Calculated properties

optB86b-vdW predicts that the (010) facet of Pt2Mo-type VNi2 [No. 71] (8.8 Å thick) has an E_vac − EF of 4.71 eV.